Simulation summary

| Crystal | System | Method | Remark | Result |
|---|---|---|---|---|
| Ge(100)-(2×1), with one H on each dimer atom | band of the antisymmetric Hf-N stretch of N bonded to two C and Hf (mixed with the N-C stretch of CH2 bonded to C and N; one mode per cell) at the reacting site after the step Ge-H* + Hf(NEtMe)4 → Ge-Hf(NEtMe)3* + HNEtMe, 1.3 nm² cell | r2SCAN+rVV10 | not checked against measurements; the product may have lower forms | infrared band strength per cell for out-of-plane polarisation 0.3 km/mol |
| amorphous SiO2 with a surface OH density of 4.1 nm⁻² | band of the bend of OH bonded to Si (the highest in wavenumber of 3 such; one mode per cell) at the reacting site before the step O-H* + (O)2Hf(C5H5)(NMe2)* → (O)3Hf(C5H5)* + HNMe2 (earlier: HfCp(NMe2)3 binds at O-H and loses NMe2 as HNMe2, then the grafted group loses NMe2 as HNMe2 to another O-H), simulation cell of 1.5 nm² | r2SCAN+rVV10 | not checked against measurements; one small patch, and a learned potential made the glass | infrared band strength per cell for out-of-plane polarisation 27 km/mol |
| hydroxylated α-Al2O3(0001) slab bearing 15.3 bridging OH per square nanometer of surface | band of the antisymmetric Si-C stretch of CH3 bonded to Si (mixed with the Al-O stretch of OH bonded to two Al; rock of CH3 bonded to Si; 2 modes per cell) at the reacting site before the step O-SiMe3* + ZnEt2 → O-ZnEt* + SiMe3Et (earlier: SiMe3(NMe2) binds at O-H and loses NMe2 as HNMe2), simulation cell of 1.4 nm² | r2SCAN+rVV10 | not checked against measurements | infrared band strength per cell for out-of-plane polarisation 11 km/mol |
| Ru(0001) with no preadsorbed species | band of the Si-C stretch of CH3 bonded to Si (one mode per cell) at the reacting site before the step Cl* + SiMe3* → SiMe3Cl (earlier: SiMe3Cl dissociates at its bond to Cl), simulation cell of 1.0 nm² | r2SCAN+rVV10 | not checked against measurements | infrared band strength per cell for out-of-plane polarisation 1.9 km/mol |
| β-Si3N4(0001) with 6.0 NH2 and 6.0 NH per nm² | band of the C-C stretch of CH2 bonded to C and Si (mixed with the rock of CH3 bonded to C; the higher in wavenumber of 2 such; one mode per cell) at the reacting site after the step N-H* + Si(nPr)Cl3 → N-Si(nPr)Cl2* + HCl, 1.5 nm² cell | GGA-PBEsol | not checked against measurements; the product may have lower forms | infrared band strength per cell for out-of-plane polarisation 0.2 km/mol |
| amorphous InGaZnO4 with a surface OH density of 6.9 nm⁻² | band of the Si-H stretch of SiH2 bonded to N and O (the lower in wavenumber of 2 such; one mode per cell) at the reacting site before the step O-H* + O-SiH2(NEt2)* → (O)2SiH2* + HNEt2 (earlier: SiH2(NEt2)2 binds at O-H and loses NEt2 as HNEt2), simulation cell of 1.2 nm² | GGA-PBEsol | not checked against measurements; one small patch, and a learned potential made the glass; rough, from few k-points | in-plane IR intensity per cell (x + y) 19 km/mol |
| Ir(111) with no preadsorbed species | band of the antisymmetric Ru-C stretch of CH bonded to two C and Ru (mixed with the skeletal bend at CH bonded to two C and Ru; the higher in wavenumber of 2 such; 3 modes per cell) at the reacting site after the step Ru(EtCp)2 → C14H17Ru* + H* (Ru(EtCp)2 dissociates at a C-H bond of an ethyl's CH3), simulation cell of 1.0 nm² | rev-vdW-DF2 | not checked against measurements; the product may have lower forms | infrared band strength per cell for out-of-plane polarisation 3.4 km/mol |
| fully OH-passivated Si(111) (one group on each first-layer atom) | band of the antisymmetric deformation of CH3 bonded to Si (6 modes per cell) at the reacting site after the step O-H* + SiMe3(NMe2) → O-SiMe3* + HNMe2, simulation cell of 1.2 nm² | GGA-PBEsol | not checked against measurements; an idealized termination; the product may have lower forms | infrared band strength per cell for out-of-plane polarisation 12 km/mol |
| Mo(110) with no preadsorbed species | band of the rock of CH3 bonded to three Mo (the higher in wavenumber of 2 such; one mode per cell) at the reacting site after the step OMe* → O* + CH3* (earlier: OMe is adsorbed alone), simulation cell of 1.1 nm² | rev-vdW-DF2 | not checked against measurements; the product may have lower forms | infrared band strength per cell for out-of-plane polarisation 0.0 km/mol |
| bare AlN(10-10) | band of the symmetric N-C stretch of CH3 bonded to N (the higher in wavenumber of 2 such; 3 modes per cell) at the reacting site after the step Hf(NMe2)4 → Hf(NMe2)3* + NMe2*, 0.9 nm² cell | rev-vdW-DF2 | not checked against measurements; the product may have lower forms | infrared band strength per cell for out-of-plane polarisation 37 km/mol |
| bare Rh(111) | band of the in-plane vibration of H bonded to three Rh (the higher in wavenumber of 2 such; one mode per cell) at the reacting site before the step F* + H* → HF (earlier: HF dissociates at a bond to H), 1.0 nm² cell | GGA-PBEsol | not checked against measurements | infrared band strength per cell for out-of-plane polarisation 0.0 km/mol |
| OH-covered monoclinic HfO2(-111) (2.3 terminal OH nm⁻², 2.3 bridging OH nm⁻²) | band of the bend of OH bonded to two Hf (mixed with the symmetric Hf-O stretch of OH bonded to two Hf; antisymmetric Hf-O stretch of O bonded to four Hf; the 7th highest in wavenumber of 7 such; one mode per cell) at the reacting site before the step O-H* + O-Hf(OH)3* → (O)2Hf(OH)2* + H2O (earlier: HfCl4 binds at O-H and loses Cl as HCl, then H2O replaces the grafted group's Cl with OH, releasing HCl (three times)), simulation cell of 1.3 nm² | rev-vdW-DF2 | not checked against measurements; less sure, as it couples to atoms that were held | infrared band strength per cell for out-of-plane polarisation 0.1 km/mol |
| W(110) with no preadsorbed species | band of the antisymmetric W-O stretch of O bonded to Mo and two W (one mode per cell) at the reacting site before the step MoO2Cl* → MoO2* + Cl* (earlier: MoO2Cl2 dissociates at its bond to Cl), simulation cell of 1.1 nm² | r2SCAN+rVV10 | not checked against measurements; other bonds also changed, which the equation doesn't show | infrared band strength per cell for out-of-plane polarisation 1.1 km/mol |